Q: What does PBE give for B32 InLi?
A: The ρ is 4.979 g cm⁻³, the mean nearest-neighbour distance is 2.977 Å, the lattice parameter a is 6.874 Å and the mean In-site bond distance (CN = 8) is 2.977 Å.
Experimentally, InLi (Fd-3m) has a density of 5.158 g/cm³ (single crystal, 293 K) and a = 6.79 Å (NaTl type, 300 K, neutron diffraction).

Q: What does r2SCAN give for ordered Nb0.5Ta0.5N in Imm2?
A: The ρ is 11.56 g cm⁻³ and the mean nearest-neighbour distance is 2.227 Å.

Q: What does PBE give for Bi4Au in P4/nbm?
A: The ρ is 11.40 g cm⁻³, the mean nearest-neighbour distance is 3.047 Å, the lattice parameter a is 6.897 Å, the lattice constant c is 6.326 Å and the mean Au-site bond distance (CN = 8) is 3.047 Å.

Task: estimate the PBE result for Cu2PtCo in Cmmm.
Answer: ρ 12.24 g cm⁻³, mean nearest-neighbour distance 2.590 Å, lattice parameter a 5.181 Å, length of lattice vector b 7.438 Å, lattice constant c 2.683 Å and mean Pt-site bond distance (CN = 12) 2.634 Å